Calculated properties

carborundum (space group F4̄3m, No. 216), V_Si at the C core of the 90° Lomer dislocation, Burgers vector 1/2⟨110⟩, line along ⟨110⟩, glide plane (001), core structure: 5/7 ring, one defect per 12.3 Å of line; dielectric-dependent r2SCAN hybrid on r2SCAN geometries (remark: the same calculation in r2SCAN missed its lab check in Si; the crystal between the cell's cores is strongly sheared; a neighbour fills the vacancy at the core or in the bulk); binding energy to the dislocation (positive if they attract, Fermi level at mid-gap, charge +1 at the core and +2 in the bulk): 2.92 eV